At the HISS level, O vacancy decorated with 2 H atoms near the amorphous SiO2/amorphous InGaZnO4 interface (5.6 Å from interface 2 on the amorphous SiO2 side) (remark: one site in one model; the passivant doesn't stay bonded at the defect; includes a wider rearrangement of the stack; an unsure charge correction; its depth differs with its charge; not checked against measurements) shows a binding energy (positive if bound) relative to 2 free H atoms (Fermi level at the VBM of amorphous InGaZnO4) of 12.16 eV and a binding energy (positive if bound) relative to 2 free H atoms (Fermi level at mid-gap of amorphous InGaZnO4) of 8.61 eV.